DFT results

When gaseous SiH2I⁻ (singlet, anion of: iodosilyl radical) is calculated with ωB97X-D3(BJ), the Si Hirshfeld charge is -0.28 e, the Hirshfeld charge per H atom is -0.15 e and the I Hirshfeld charge is -0.42 e. When CaTiO3 perovskite ((111) film at +2% biaxial strain, space group Pc) is calculated with PBEsol (remark: not checked against measurements), the softest optical mode frequency at Γ (20 atoms per cell, LO-TO splitting not included) is 75 cm^-1 and the highest optical phonon frequency at q = 0 (20-atom cell, no non-analytical correction) is 781 cm^-1. When the gas-phase DEA reaction TaH2F2 + e⁻ → TaH2F⁻ + F is calculated with PBE0-D3(BJ)//ωB97X-D3(BJ) (remark: not checked against measurements; a ground state's spin is unsure), the reaction threshold energy from thermochemistry at 0 K is 5.81 eV. We ran HSE06 on r2SCAN geometries on a Ga atom (bonded to 4 O; 2.88 Å from the defect) at interstitial H (charge -1; as a hydroxyl; nearest metals In at 2.4 Å, In at 2.5 Å, Ga at 2.9 Å, Ga at 2.9 Å and In at 3.1 Å) in a-In–Ga–Zn–O with cation ratio In:Ga:Zn = 4:2:3 (remark: such values missed their lab check; a learned potential made the glass; it may ionize in a larger cell; metals trap two of the electrons, and in HSE06 such forms are almost never as stable as charge +1; includes a lasting rearrangement of the glass) and found that its gallium-71 quadrupolar coupling C_Q is 22.7 MHz.